| Crystal | Space group | Method | Remark | Result |
|---|---|---|---|---|
| UHg3Se2F6 | C2/m | r2SCAN+rVV10 | - | E_form -2.18 eV/atom |
| AgZr6O | P-1 | DFT (r2SCAN) | - | average Bader charge of Zr 0.52 e; average Bader charge of Ag -1.61 e; average Bader charge of O -1.50 e |
| Pr2CN3Br | Cmmm | hybrid DFT (HSE06) | 4f levels left out | theoretical energy gap 2.43 eV |
| ZnZr4Sc5 | P4/mmm | DFT (r2SCAN) | - | G 38.7 GPa; Young's modulus of elasticity 98.5 GPa; lateral contraction ratio ν 0.27; volumetric mass density 4.79 g/cm^3; bulk modulus 72.1 GPa; universal anisotropy factor AU 0.48 |
| Zn2Ca3Ba2 | Cmmm | DFT (r2SCAN) | - | optical dielectric constant (real part, 633 nm) -7.5; imaginary permittivity ε″ at 633 nm 7.2 |
| FeCoP2 | Pmc21 | DFT (r2SCAN) | - | d ln M/d ln V 5.91; bulk modulus 206 GPa |
| RuNiTeO6 | P-31c | DFT (r2SCAN) | - | average spin moment per Ni atom including induced moments 1.89 μB; average spin moment per Ru atom including induced moments 1.89 μB |
| Mn2MoTa3 | P4/mmm | DFT (r2SCAN) | - | plasma energy ħω_p 4.83 eV; rms Fermi velocity ⟨v_F²⟩^(1/2) 4.84 ×10⁵ m/s; interconnect figure of merit ρλ 11.7 ×10⁻¹⁶ Ω m²; smallest principal plasma frequency 3.94 eV; ωp,max 5.21 eV; resistivity–mean free path product along the best axis 10.4 ×10⁻¹⁶ Ω m² |
| RuTiSr3O7 | I4mm | hybrid DFT (HSE06) | - | theoretical band gap in one spin channel 1.69 eV |
| NiPdP | P-62m | DFT (r2SCAN) | - | average Bader charge of Ni 0.24 e; average Bader charge of Pd 0.05 e; average Bader charge of P -0.28 e |
| C22H18N4O2 | P-1 | r2SCAN+rVV10 | - | electron occupation of the 2p subshell per carbon atom 2.7; centroid of the occupied C 2p PDOS (E_VBM = 0) -5.40 eV; electron occupation of the 1s subshell per hydrogen atom 0.6; centroid of the occupied H 1s PDOS (E_VBM = 0) -6.44 eV; electron occupation of the 2p subshell per oxygen atom 4.7; centroid of the occupied O 2p PDOS (E_VBM = 0) -5.02 eV |
| Y2Ag3ScTe6 | C2/m | r2SCAN+rVV10 | - | centroid of the occupied Te 5s PDOS (E_VBM = 0) -11.16 eV; electron occupation of the 5p subshell per tellurium atom 4.7; centroid of the occupied Te 5p PDOS (E_VBM = 0) -2.70 eV |
| NiMn3Nb2 | R-3m | DFT (r2SCAN) | - | magnetic moment per atom 0.00 Bohr magnetons per atom |
| ZnNi2Y6 | Immm | DFT (r2SCAN) | - | reflectivity (450 nm) 52 %; reflectivity (550 nm) 54 %; reflectivity (633 nm) 57 %; reflectivity (650 nm) 57 % |
| GaAl3 | I4/mmm | DFT (r2SCAN) | - | mean atomic volume 16.1 Å3/atom |
| Co3CrNb2 | R-3m | DFT (r2SCAN) | - | nearest-neighbour Cr–Co distance 2.39 Å; nearest-neighbour Nb–Co distance 2.79 Å |
| Ba6TeSe4 | Cmcm | r2SCAN+rVV10 | - | average Bader charge of Ba 1.29 e; average Bader charge of Te -1.50 e; average Bader charge of Se -1.50 e |
| Fe4Pd5Au | P4/mmm | DFT (r2SCAN) | metallic, and in good metals electrons carry most of the heat | bulk modulus divided by modulus of rigidity 2.89; speed of sound (longitudinal) 4.79 km/s; S-wave velocity VS 2.33 km/s; mean sound speed 2.62 km/s; Debye temperature TD 321 K; minimum phonon thermal conductivity 0.89 W/(m K) |
| ScMoB2 | Amm2 | DFT (r2SCAN) | - | optical dielectric constant (real part, 633 nm) 12; imaginary permittivity ε″ at 633 nm 17 |
| Au2Pd3Sc4 | C2/m | DFT (r2SCAN) | - | average Bader volume per Sc atom 10.9 Å^3; average Bader volume per Pd atom 22.5 Å^3; average Bader volume per Au atom 25.8 Å^3 |
| AlCrV6 | Pm-3 | DFT (r2SCAN) | metallic, and in good metals electrons carry most of the heat | bulk modulus divided by modulus of rigidity 2.11; speed of sound (longitudinal) 6.74 km/s; S-wave velocity VS 3.63 km/s; mean sound speed 4.05 km/s; Debye temperature TD 509 K; minimum phonon thermal conductivity 1.4 W/(m K) |
| In5Ir2Hf4 | P2/m | DFT (r2SCAN) | - | electron occupation of the 5p subshell per indium atom 2.2; occupied In 5p band centre relative to EF -3.20 eV |
| NdB4 | P4/mbm | DFT (r2SCAN) | - | bulk modulus B0 180 GPa |
| MoTlHCl6 | P1 | hybrid DFT (HSE06) | - | theoretical energy gap 1.57 eV |